Calculated properties

With r2SCAN, we obtain for Al3Ca3N5 in P-1, no. 2 (evaluated at temperature T = 600 K) an a-axis κph within one 100 nm crystallite of 2.9 W/m·K, a κL ∥ b (within one 100 nm grain) of 2.4 W/m·K and a lattice contribution to the thermal conductivity along c within one grain of size 100 nm of 2.8 W/m·K. Calculations on Rh7Dy4Ge6 in Im-3m, no. 229 with r2SCAN yield a Dy-projected ⟨ωph⟩ of 106 cm^-1, a Rh-projected ⟨ωph⟩ of 159 cm^-1 and a Ge-projected ⟨ωph⟩ of 184 cm^-1.